Computed values

compound & symmetry & system & theory & remark & result \\
\hline
GeSi3O8 & P2/m & - & PBEsol & - & hole mass (harmonic mean over directions) 1.240 m_e \\
Hg$_2$PbZn$_3$S$_6$ & P1 & - & PBEsol & doubtful & hole mass (harmonic mean over directions) 1.212 m_e \\
Au$_5$Ba & P6/mmm & - & MACE-MPA-0 (machine-learned potential) & - & lowest optical phonon at the zone centre (negative if imaginary) 21.62 cm⁻¹ \\
MnYbSb$_2$ & P4/nmm & spins parallel & rVV10+SOC & 4f moments left out & magnetic moment 0.76 μB per atom \\
HgMg4Se2Te3 & R3m & -1.6% uniaxial strain along [11-20] & HSE06 & - & calculated band gap 1.48 eV \\
MnFe & R-3m & - & MEAM (force field) & not the ground state & energy relative to the Pmma structure 21.43 meV/atom \\
Cr3Re4 & I4/mmm & +1.5% shear strain between [100] and [001] & PBEsol & - & density of states within about 0.2 eV of the Fermi level 1.098 states/eV per atom; energy relative to the unstrained cell 1.336 meV/atom; shear stress 2.201 GPa \\
Ti2Nb4Ni9 & P-1 & - & HSE06 & doubtful: it includes the strain energy of another functional's geometry & energy relative to the Cm order -0.218 meV/atom \\
SrCaSe4 & P4/nbm & - & PBEsol & - & volume 25.1 Å³ per atom \\
ScMgNaI$_6$ & P312 & - & PBEsol & - & formation energy -1.37 eV per atom \\
CrZrSi$_4$C$_6$ & Pmm2 & - & r2SCAN & - & longest distance from Cr to its first shell of neighbours 1.968 Å \\
Cu3AgZn2Si2Te8 & C2 & +0.5% biaxial strain in the (010) plane & r2SCAN & - & lattice constant a 8.560 Å; lattice constant b 11.99 Å; lattice constant c 8.573 Å; density 5.684 g/cm³; mean distance to the nearest neighbour 2.581 Å; shortest distance from Cu to its first shell of neighbours 2.546 Å \\
Cu$_2$AgPSe$_4$ & P-42m & on the lattice of AgCu2VSe4 & PBEsol & - & density of states within about 0.2 eV of the Fermi level 0.836 states/eV per atom \\
B$_2$Al$_{10}$AsP$_7$Sb$_4$ & Cm & - & r2SCAN & - & formation energy -0.26 eV per atom \\
Al$_4$Cu$_2$Ti & R-3m & on the lattice of TiPt2Al4 & PBEsol & - & density of states within about 0.2 eV of the Fermi level 0.391 states/eV per atom \\
C20H8N2S4 & P21 & at 1.5 GPa & rVV10 & - & longest distance from S to its first shell of neighbours 1.745 Å; change in volume -7.509 % \\
SeO$_2$ & Cc & - & r2SCAN0 & - & calculated smallest direct gap 5.779 eV \\
Cu$_6$PtGe & P-6m2 & - & SCAN & - & density of states within about 0.2 eV of the Fermi level 0.287 states/eV per atom \\
Cu$_2$NiCo$_3$ & P4mm & -0.5% biaxial strain in the (001) plane & r2SCAN & - & magnetic moment 1.03 μB per atom \\
Sc$_2$GeO$_2$ & I4/mmm & - & r2SCAN & - & lattice constant a 3.543 Å; lattice constant c 12.68 Å; density 4.060 g/cm³; mean distance to the nearest neighbour 2.302 Å \\
ZnHg$_2$CdTe$_4$ & R3m & on the lattice of MgHg2ZnTe4 & HSE06 & - & mean distance to the nearest neighbour 2.760 Å; mean distance from the Cd site to its 4 nearest neighbours 2.810 Å \\
Rb2Zn3Cd5P2As4 & Fmm2 & - & SevenNet-0 (machine-learned potential) & without LO-TO splitting & highest zone-center phonon 211 cm⁻¹ \\
ZnNa$_2$Br$_4$ & Cmmm & +2% biaxial strain in the (001) plane & PBEsol & - & electron effective mass 0.37 electron masses \\
Co$_5$Ir$_2$ & R-3m & +2.25% biaxial strain in the (0001) plane & PBEsol & - & magnetic moment 1.26 μB per atom \\